Computed values

RPBE on rescaled r²SCAN geometries run on NiSi [Pnma], free-standing 1.17 nm thick (010) film, 7 atomic layers, with 3.5 Cl atoms/nm² adsorbed in an ordered layer on the top face, 300 K, current along [001] (remark: not checked against measurements) finished: conductance per unit width in the ballistic limit = 6.11 G₀/nm, ballistic Landauer conductance per cross-sectional area G/A = 0.399 ×10¹⁵ S/m², (G_bal/A)/(G_bal/A)_bulk = 0.814, conductivity normalised by its bulk value at the same constant τ = 0.513, ballistic conductance normalised by that of the bare film for the same transport direction = 0.897
PBEsol on rescaled r²SCAN geometries run on cubic ScAl [Pm-3m, cubic], substrate-free layer, 1.07 nm thick, parallel to the (111) plane, 11 atomic layers, both faces Al-terminated, 300 K, current along [1-21] (remark: not checked against measurements) finished: ballistic conductance per unit width for a Fermi level shift of -0.2 eV = 3.78 G₀/nm, ballistic conductance per unit width for a Fermi level shift of -0.1 eV = 3.76 G₀/nm, ballistic conductance per unit width for a Fermi level shift of +0.1 eV = 3.86 G₀/nm, ballistic conductance per unit width for a Fermi level shift of +0.2 eV = 1.82 G₀/nm
r2SCAN run on cubic AuAl2 [Fm-3m, cubic], substrate-free layer, 1.7 nm thick, parallel to the (100) plane, 11 atomic layers, both faces Al-terminated, 300 K, current along [001] (remark: not checked against measurements) finished: conductance per unit width in the ballistic limit = 16.5 G₀/nm, ballistic Landauer conductance per cross-sectional area G/A = 0.751 ×10¹⁵ S/m², (G_bal/A)/(G_bal/A)_bulk = 1.02, conductivity normalised by its bulk value at the same constant τ = 0.812
PBEsol on rescaled r²SCAN geometries run on hexagonal Ti [P63/mmc, hexagonal], substrate-free layer, 1.27 nm thick, parallel to the (10-10) plane, 10 atomic layers, both faces Ti-terminated and cut 0.85 Å above the next layer, 300 K, current along [0001] (remark: not checked against measurements; functionals differ widely on its moments) finished: ballistic conductance per unit width for a Fermi level shift of -0.2 eV = 6.63 G₀/nm, ballistic conductance per unit width for a Fermi level shift of -0.1 eV = 7.55 G₀/nm, ballistic conductance per unit width for a Fermi level shift of +0.1 eV = 10.7 G₀/nm, ballistic conductance per unit width for a Fermi level shift of +0.2 eV = 12.2 G₀/nm
RPBE on rescaled r²SCAN geometries run on orthorhombic TiSi2 [Cmcm, orthorhombic], substrate-free layer, 1.07 nm thick, parallel to the (001) plane, 6 atomic layers, 300 K, current along [100] (remark: not checked against measurements) finished: conductance per unit width in the ballistic limit = 5.57 G₀/nm, ballistic Landauer conductance per cross-sectional area G/A = 0.399 ×10¹⁵ S/m², (G_bal/A)/(G_bal/A)_bulk = 1.12, conductivity normalised by its bulk value at the same constant τ = 1.06
r2SCAN run on cubic Cu [Fm-3m, cubic], substrate-free layer, 1.14 nm thick, parallel to the (110) plane, 9 atomic layers, with 5.5 N atoms/nm² adsorbed in an ordered layer on the top face, 300 K, current along [1-10] (remark: not checked against measurements; the adsorbed layer is unstable against desorbing as molecules) finished: conductance per unit width in the ballistic limit = 9.34 G₀/nm, ballistic Landauer conductance per cross-sectional area G/A = 0.636 ×10¹⁵ S/m², (G_bal/A)/(G_bal/A)_bulk = 0.541, conductivity normalised by its bulk value at the same constant τ = 0.264, ballistic conductance normalised by that of the bare film for the same transport direction = 0.543
PBEsol on rescaled r²SCAN geometries run on trigonal Ta2N [P-3m1, trigonal], substrate-free layer, 1.47 nm thick, parallel to the (0001) plane, 9 atomic layers, both faces Ta-terminated and cut 1.26 Å above the next N layer, 300 K, current along [1-100] (remark: not checked against measurements) finished: conductance per unit width in the ballistic limit = 10.2 G₀/nm, ballistic Landauer conductance per cross-sectional area G/A = 0.543 ×10¹⁵ S/m², (G_bal/A)/(G_bal/A)_bulk = 0.778, conductivity normalised by its bulk value at the same constant τ = 0.570
PBEsol + non-self-consistent spin-orbit coupling on rescaled r²SCAN geometries run on tetragonal Pt2Si [I4/mmm, tetragonal], substrate-free layer, 1.43 nm thick, parallel to the (112) plane, 7 atomic layers, 300 K, current along [11-1] (remark: not checked against measurements) finished: ballistic conductance per unit width for a Fermi level shift of -0.2 eV = 8.76 G₀/nm, ballistic conductance per unit width for a Fermi level shift of -0.1 eV = 9.06 G₀/nm, ballistic conductance per unit width for a Fermi level shift of +0.1 eV = 10.3 G₀/nm, ballistic conductance per unit width for a Fermi level shift of +0.2 eV = 9.23 G₀/nm
PBEsol on rescaled r²SCAN geometries run on tetragonal Ru2Al3 [I4/mmm, tetragonal], substrate-free layer, 1.43 nm thick, parallel to the (001) plane, 10 atomic layers, both faces Al-terminated and cut 1.26 Å above the next Ru layer, 300 K, current along [010] (remark: not checked against measurements) finished: ballistic conductance per unit width for a Fermi level shift of -0.2 eV = 10.3 G₀/nm, ballistic conductance per unit width for a Fermi level shift of -0.1 eV = 9.58 G₀/nm, ballistic conductance per unit width for a Fermi level shift of +0.1 eV = 8.63 G₀/nm, ballistic conductance per unit width for a Fermi level shift of +0.2 eV = 8.17 G₀/nm
PBEsol on rescaled r²SCAN geometries run on orthorhombic ZrSi2 [Cmcm, orthorhombic], substrate-free layer, 0.55 nm thick, parallel to the (001) plane, 3 atomic layers, 300 K, current along [1-10] (remark: not checked against measurements) finished: ballistic conductance per unit width for a Fermi level shift of -0.2 eV = 3.67 G₀/nm, ballistic conductance per unit width for a Fermi level shift of -0.1 eV = 3.68 G₀/nm, ballistic conductance per unit width for a Fermi level shift of +0.1 eV = 3.51 G₀/nm, ballistic conductance per unit width for a Fermi level shift of +0.2 eV = 2.88 G₀/nm
RPBE on rescaled r²SCAN geometries run on tetragonal NbP [I41md, tetragonal], substrate-free layer, 0.67 nm thick, parallel to the (100) plane, 4 atomic layers, with 2.6 H atoms/nm² adsorbed in an ordered layer on the top face, 300 K, current along [010] (remark: not checked against measurements) finished: ballistic conductance per unit width for a Fermi level shift of -0.2 eV = 3.32 G₀/nm, ballistic conductance per unit width for a Fermi level shift of -0.1 eV = 3.22 G₀/nm, ballistic conductance per unit width for a Fermi level shift of +0.1 eV = 3.51 G₀/nm, ballistic conductance per unit width for a Fermi level shift of +0.2 eV = 2.27 G₀/nm
PBEsol + non-self-consistent spin-orbit coupling on rescaled r²SCAN geometries run on tetragonal TaAs [I41md, tetragonal], substrate-free layer, 1.17 nm thick, parallel to the (001) plane, 8 atomic layers, unlike faces with the top one Ta-terminated, with 8.4 O atoms/nm² adsorbed in an ordered layer on the top face, 300 K, current along the more conductive in-plane <100> axis (remark: not checked against measurements) finished: conductance per unit width in the ballistic limit = 5.01 G₀/nm, ballistic Landauer conductance per cross-sectional area G/A = 0.333 ×10¹⁵ S/m², (G_bal/A)/(G_bal/A)_bulk = 10.1, conductivity normalised by its bulk value at the same constant τ = 12.8
PBEsol + non-self-consistent spin-orbit coupling on rescaled r²SCAN geometries run on cubic Au [Fm-3m, cubic], substrate-free layer, 1.19 nm thick, parallel to the (111) plane, 5 atomic layers, with 6.8 N atoms/nm² adsorbed in an ordered layer on the top face, 300 K, current along [1-21] (remark: not checked against measurements) finished: ballistic conductance per unit width for a Fermi level shift of -0.2 eV = 9.89 G₀/nm, ballistic conductance per unit width for a Fermi level shift of -0.1 eV = 9.81 G₀/nm, ballistic conductance per unit width for a Fermi level shift of +0.1 eV = 8.67 G₀/nm, ballistic conductance per unit width for a Fermi level shift of +0.2 eV = 8.34 G₀/nm
PBEsol on rescaled r²SCAN geometries run on tetragonal Al3Zr [I4/mmm, tetragonal], substrate-free layer, 0.71 nm thick, parallel to the (110) plane, D023 structure, 5 atomic layers, both faces Al-terminated, 300 K, current along [1-1-1] (remark: not checked against measurements) finished: conductance per unit width in the ballistic limit = 4.59 G₀/nm, ballistic Landauer conductance per cross-sectional area G/A = 0.504 ×10¹⁵ S/m², (G_bal/A)/(G_bal/A)_bulk = 1.60, conductivity normalised by its bulk value at the same constant τ = 1.29
r²SCAN on rescaled PBEsol geometries run on cubic Ni [Fm-3m, cubic], substrate-free layer, 2.94 nm thick, parallel to the (100) plane, 17 atomic layers, 300 K, current along [011] (remark: not checked against measurements) finished: conductance per unit width in the ballistic limit = 59.7 G₀/nm, ballistic Landauer conductance per cross-sectional area G/A = 1.56 ×10¹⁵ S/m², (G_bal/A)/(G_bal/A)_bulk = 0.922, conductivity normalised by its bulk value at the same constant τ = 0.875, ratio of majority-spin to total ballistic conductance = 35 %
PBEsol + non-self-consistent spin-orbit coupling on rescaled r²SCAN geometries run on HfSi2 [Cmcm], free-standing 0.73 nm thick (001) film, 4 atomic layers, 300 K, current along [1-10] (remark: not checked against measurements) finished: conductance per unit width in the ballistic limit = 4.77 G₀/nm, ballistic Landauer conductance per cross-sectional area G/A = 0.511 ×10¹⁵ S/m², (G_bal/A)/(G_bal/A)_bulk = 2.02, conductivity normalised by its bulk value at the same constant τ = 2.52
RPBE on rescaled r²SCAN geometries run on cubic ZrN [Fm-3m, cubic], substrate-free layer, 2.98 nm thick, parallel to the (100) plane, 13 atomic layers, 300 K, current along [011] (remark: not checked against measurements) finished: conductance per unit width in the ballistic limit = 39.2 G₀/nm, ballistic Landauer conductance per cross-sectional area G/A = 1.01 ×10¹⁵ S/m², (G_bal/A)/(G_bal/A)_bulk = 0.911, conductivity normalised by its bulk value at the same constant τ = 0.838
r2SCAN run on cubic OsSi [Pm-3m, cubic], substrate-free layer, 0.44 nm thick, parallel to the (100) plane, 3 atomic layers, both faces Si-terminated, 300 K, current along [010] (remark: not checked against measurements) finished: ballistic conductance per unit width for a Fermi level shift of -0.2 eV = 4.64 G₀/nm, ballistic conductance per unit width for a Fermi level shift of -0.1 eV = 4.34 G₀/nm, ballistic conductance per unit width for a Fermi level shift of +0.1 eV = 4.83 G₀/nm, ballistic conductance per unit width for a Fermi level shift of +0.2 eV = 4.82 G₀/nm
RPBE on rescaled r²SCAN geometries run on Cu2Al3 [P-3m1], free-standing 0.5 nm thick (0001) film, 5 atomic layers, both faces Al-terminated and cut 0.95 Å above the next Cu layer, 300 K, current along [11-20] (remark: not checked against measurements) finished: conductance per unit width in the ballistic limit = 6.68 G₀/nm, ballistic Landauer conductance per cross-sectional area G/A = 1.02 ×10¹⁵ S/m², (G_bal/A)/(G_bal/A)_bulk = 1.67, conductivity normalised by its bulk value at the same constant τ = 1.71
RPBE on rescaled r²SCAN geometries run on TaC [Fm-3m], free-standing 1.93 nm thick (111) film, 15 atomic layers, both faces Ta-terminated, 300 K, current along [10-1] (remark: not checked against measurements) finished: conductance per unit width in the ballistic limit = 14.0 G₀/nm, ballistic Landauer conductance per cross-sectional area G/A = 0.557 ×10¹⁵ S/m², (G_bal/A)/(G_bal/A)_bulk = 0.526, conductivity normalised by its bulk value at the same constant τ = 0.263
r2SCAN run on tetragonal MoSi2 [I4/mmm, tetragonal], substrate-free layer, 2.27 nm thick, parallel to the (110) plane, 10 atomic layers, 300 K, current along [1-10] (remark: not checked against measurements) finished: conductance per unit width in the ballistic limit = 7.42 G₀/nm, ballistic Landauer conductance per cross-sectional area G/A = 0.254 ×10¹⁵ S/m², (G_bal/A)/(G_bal/A)_bulk = 2.25, conductivity normalised by its bulk value at the same constant τ = 1.28
RPBE on rescaled r²SCAN geometries run on NbAs [I41md], free-standing 0.68 nm thick (112) film, 6 atomic layers, unlike faces with the top one Nb-terminated, with 3.2 Cl atoms/nm² adsorbed in an ordered layer on the top face, 300 K, current along [11-1] (remark: not checked against measurements; functionals differ widely on its moments; very sensitive to the Fermi level) finished: conductance per unit width in the ballistic limit = 0.984 G₀/nm, ballistic Landauer conductance per cross-sectional area G/A = 0.111 ×10¹⁵ S/m², (G_bal/A)/(G_bal/A)_bulk = 3.50, conductivity normalised by its bulk value at the same constant τ = 1.50, ratio of majority-spin to total ballistic conductance = 41 %
PBEsol on rescaled r²SCAN geometries run on TaP [I41md], free-standing 1.83 nm thick (100) film, 11 atomic layers, 300 K, current along [001] (remark: not checked against measurements; functionals differ widely on its moments) finished: conductance per unit width in the ballistic limit = 1.86 G₀/nm, ballistic Landauer conductance per cross-sectional area G/A = 0.0792 ×10¹⁵ S/m², (G_bal/A)/(G_bal/A)_bulk = 3.28, conductivity normalised by its bulk value at the same constant τ = 1.39
PBEsol on rescaled r²SCAN geometries run on tetragonal Mo2N [I41/amd, tetragonal], substrate-free layer, 0.85 nm thick, parallel to the (100) plane, 4 atomic layers, 300 K, current along [010] (remark: not checked against measurements) finished: conductance per unit width in the ballistic limit = 6.24 G₀/nm, ballistic Landauer conductance per cross-sectional area G/A = 0.572 ×10¹⁵ S/m², (G_bal/A)/(G_bal/A)_bulk = 0.599, conductivity normalised by its bulk value at the same constant τ = 0.550